Simulation summary

Formula; Case; Functional; Remark; Result
β-N4Si3; osmium-for-silicon substitution (OsSi), M_tot = 0 μ_B at q = 0, M_tot = 1 μ_B at q = -1; HSE06; -; "offset ΔQ of the potential energy curve minima for charge states 0 and -1 2.09 amu^½ Å; maximum atomic displacement between charge states 0 and -1 0.15 Å"
amorphous oxide with a metal composition of In:Ga:Zn = 1:3:6; "Ga atom (bonded to 4 O; 3.59 Å from the defect) at an O vacancy holding one H (charge +1; as H on metal; the missing O was bonded to 1 Ga and 3 Zn; nearest metals Zn at 1.7 Å, Zn at 1.9 Å, Zn at 2.2 Å, Ga at 2.9 Å and Zn at 2.9 Å)"; LAK on r2SCAN geometries; "such values missed their lab check; a learned potential made the glass"; quadrupole interaction constant C_Q of the ⁷¹Ga nucleus 11.6 MHz
amorphous oxide with a metal composition of In:Ga:Zn = 5:1:6; "O atom (neighbours Zn at 1.93 Å (which has 4 O), Zn at 1.95 Å (3 O), In at 2.06 Å (4 O); 3.0 Å from the defect) at an O vacancy holding one H (charge -1; as H on metal; the missing O was bonded to 1 In, 1 Ga and 1 Zn; nearest metals Ga at 1.8 Å, Zn at 2.1 Å, In at 2.7 Å, In at 3.0 Å and Zn at 3.0 Å)"; LAK ΔSCF on r2SCAN geometries; "not checked against measurements; a learned potential made the glass; it may ionize in a larger cell; metals trap two of the electrons, and in HSE06 such forms are almost never as stable as charge +1; includes a lasting rearrangement of the glass; without the cell's charged background, about 0.2 eV higher per unit of positive charge"; ΔE_B(O 1s) with respect to the pristine-film O average 0.16 eV
single gas-phase pair of neutral Ti and Br atoms; lowest state found, head-on (180° c.m. scattering), c.m. energies; scalar-relativistic r2SCAN; not checked against measurements; "minimum internuclear distance at a collision energy of 300 eV 0.794 Å; minimum internuclear distance at a collision energy of 1000 eV 0.546 Å; minimum internuclear distance at a collision energy of 3000 eV 0.3807 Å"
amorphous HfO2 with 3.3 Br per nm² put in place of OH, relative to a starting surface with 6.7 OH per nm²; reaction OH(surface) + HBr(g) → Br(surface) + H2O(g), simulation cell with a 1.20 nm² cross-section parallel to the surface; RPBE//r2SCAN+rVV10; "not checked against measurements; a rebuilt layer, which a real surface needn't reach; one patch of a glass that a learned potential made"; "integral reaction energy at this coverage, averaged from zero coverage -0.36 eV; mean reaction energy between 1.7 nm⁻² and this coverage -0.16 eV"
AlCl3/Si(100)-(2×1)-Cl (one Cl bonded to each dimer atom); associative (non-dissociative) adsorption at 0.85 nm⁻²; r2SCAN+rVV10; -; "net charge of the adsorbed species by Bader partitioning 0.00 e; vacuum-level change caused by the adsorbate 0.72 eV"
a-SiO2 slab with 4.1 surface OH per nm²; "reaction O-H* + Ta(NMe2)5 → O-Ta(NMe2)4* + HNMe2 (Ta(NMe2)5 = pentakis(dimethylamido)tantalum) at a full inhibitor layer of bis(dimethylamino)dimethylsilane (bound by SiMe2(NMe2)2 + H* → SiC4H12N* + C2H7N; 2.1 per nm²), less one molecule per cell,, surface cell area 1.45 nm², p = 10 Pa"; transition-state theory on r2SCAN+rVV10; "not checked against measurements; one patch of a glass that a learned potential made; the reference layer relaxed to a lower form; the slab has a lower form; with estimated vibrations"; "log10 of the net rate per site in s⁻¹ at 150 °C, for this reaction in the absence of competing ones 2.7; log10 of the net rate per site in s⁻¹ at 250 °C, for this reaction in the absence of competing ones 1.9; log10 of the net rate per site in s⁻¹ at 350 °C, for this reaction in the absence of competing ones 1.4"
[RuF(H2O)5]+ in water; singlet octahedral complex; ωB97M-V/SMD//B3LYP-D4 with 12 explicit outer waters; -; total IAO charge on the outer water molecules 0.32 e
Si(SiH3)(OH)2-SiH3 + CH3CO3H reaction (aqueous Si-Si oxidation, cluster model of Si); stepwise oxidation mechanism, 3 additional explicit waters, etchant concentration 1 mol/L; ωB97M-V/SMD//B3LYP-D4; this method missed its lab check; "ΔE_elec of the reactant complex vs. separated reactants -46.8 kJ mol⁻¹; TS1 electronic energy relative to infinitely separated reactants (Si-O bond forming, 3 H transfers) 20.2 kJ mol⁻¹; electronic energy ΔE of the addition intermediate referenced to the free reactants -22.2 kJ mol⁻¹; electronic energy of the second transition state relative to the separated reactants (2 Si-O bonds form, Si-Si breaks and O-O breaks) 19.7 kJ/mol; ΔE_elec of the product complex vs. separated reactants -600.1 kJ mol⁻¹"
a-InGaZnO4; "O atom (bonded to 1 In, 1 Ga and 2 Zn; 3.17 Å from the defect) at an O vacancy holding one H (charge -1; as H on metal; the missing O was bonded to 1 In, 1 Ga and 1 Zn; nearest metals Ga at 1.4 Å, In at 1.7 Å, Zn at 2.2 Å, Zn at 3.3 Å and In at 3.5 Å)"; r²SCAN; "not checked against measurements; a learned potential made the glass; metals trap two of the electrons, and in HSE06 such forms are almost never as stable as charge +1; without the cell's charged background, about 0.2 eV higher per unit of positive charge; with the core hole its sign may differ"; "O 1s BE shift (initial state only) vs. mean O BE of the defect-free film 0.08 eV; O 1s BE shift (initial state only, same atom, defective minus pristine) -0.01 eV"
the (31-41) twin boundary in hcp Zr; -; PBEsol + Landauer transport; "the same calculation in r2SCAN missed its lab check; a lower structure may exist; may depend on the cell's size"; "RA 2.88 fΩ m²; mean reflection coefficient for electrons 59.8 %; area-normalised Landauer conductance, G/A 0.2073 ×10¹⁵ S/m²"
bare Mo(110); "tricarbonyl(trimethylenemethane)ruthenium adsorbed on a full inhibitor layer of aniline (bound by aniline → C6H6N* + ½ H2; 2.6 per nm²), less one molecule per cell,, 1.54 nm² cell, gas at 10 Pa"; transition-state theory on optB88-vdW//r2SCAN+rVV10; "not checked against measurements; the adsorbed molecule has taken so much charge that it has all but reacted; with estimated vibrations"; log10 of the equilibrium fractional coverage of the molecular (non-dissociated) precursor state at 250 °C, ignoring its reactions 0.0
amorphous In-Ga-O with In:Ga = 1:5; O atom (bonded to 3 Ga at 1.81 to 1.93 Å) (the lower in coupling of 2 such), quenched structure 2, no defects; HSE06 on r2SCAN geometries; "such values missed their lab check; a learned potential made the glass"; ¹⁷O quadrupolar coupling constant C_Q 4.06 MHz
freestanding (111)-oriented brookite (Pbca) TiO2 film 3 cation layers thick; indices in the a, b, c = 9.2, 5.4, 5.1 Å setting, adsorbate-free; r2SCAN+rVV10; "not checked against measurements; the k-mesh can miss a band edge"; electron affinity (EA) based on the bulk conduction band edge, averaged over the top and bottom surfaces 4.75 eV
gaseous YMe3; name: trimethylyttrium; PBE0-D3(BJ)//ωB97X-D3(BJ); not checked against measurements; "IP_vert 8.18 eV; ionization energy (adiabatic) 7.67 eV; vertical electron affinity (VEA) 0.69 eV; adiabatic electron affinity (EA_a) 0.79 eV; vertical detachment energy (VDE) of the anion 0.86 eV"
amorphous Al2O3 with 7.2 OH per nm²; "reaction OctSH → C8H17S* + H* (by S-H scission; OctSH = 1-octanethiol), 2.22 nm² cell"; r2SCAN+rVV10; "one patch of a glass that a learned potential made; the slab has a lower form"; "H–O separation at the saddle point for the bond that forms 1.20 Å; S–Al separation at the saddle point for the bond that forms 2.39 Å; S–H separation at the saddle point for the bond that breaks 1.66 Å; lower limit of the transition-state imaginary frequency 686 1/cm"